Calculated properties

formula; system; functional; remark; ¹⁷O quadrupole coupling constant (C_Q) [MHz]
low-density amorphous InGaZnO₄ (5.24 g/cm³); "O atom (bonded to 3 In; 3.96 Å from the defect) at interstitial H (charge -1; as H on metal; nearest metals Zn at 1.8 Å, In at 1.9 Å, Zn at 2.7 Å, Ga at 2.7 Å and In at 2.8 Å)"; HSE06 on r²SCAN geometries; "such values missed their lab check; a learned potential made the glass; usually not the lowest form at this charge; includes a lasting rearrangement of the glass"; 5.33